r2SCAN+rVV10 predicts that the reaction As-Se + HF → As-F + H-Se of one molecule with one As-Se bond in amorphous As2Se3 (at one 2.41 Å bond picked for a low transition state, with the attacked As bonded to 3 Se, and the leaving Se to 2 As at an angle of 89° to the bond, at the transition state) (remark: a learned potential made the glass) has a Bader charge on As at the site of attack of 0.78 e, a partial charge (Bader) on the leaving Se of -0.45 e, a partial charge (Bader) on the molecule's F of -0.71 e and a Bader charge of the transferred hydrogen of 0.42 e.